Simulation summary

compound  symmetry  case  theory  remark  result
triclinic Ca₁₂O₂₅Te₄  P1, no. 1  -  derived from HSE06, and from the study of self-trapping (r2SCAN, with the carrier's self-interaction removed)  -  theoretical band gap less the depth of the self-trapped hole's level 2.09 eV
orthorhombic GeN₂Ti₄  Cmcm, no. 63  isolated Cu solute atom  DFT-r2SCAN  -  heat of solution of Cu 0.12 eV; heat of solution of Cu at saturation 0.12 eV; change of volume by one atom of Cu -2.0 Å³; excess of the heat at saturation over that from the element 0.00 eV
orthorhombic CdMgS₂  Pna2₁, no. 33  -  r2SCAN+rVV10  -  volume 23.7 Å³/atom
K12Cd6Te11  Cm  -  GLLB-SC  -  theoretical excess of the least direct gap over the band gap in GLLB-SC 0.00 eV
tetragonal Al₃CoNb₂  P4/mmm, no. 123  -  DFT-r2SCAN  the magnetic order is undecided  net magnetic moment 0.00 μB/atom
Ba5Sn3  P63/mcm  -  r2SCAN+rVV10  the magnetic order is undecided  net magnetic moment 0.08 μB/atom
rhombohedral molybdenum tetraboride  R-3m, no. 166  -  r2SCAN+rVV10  -  shear modulus 223 GPa; Young's modulus 533 GPa
monoclinic Lu₂O₁₀Rb₂Ti₃  P2₁/c, no. 14  -  DFT-r2SCAN  -  bulk modulus 94 GPa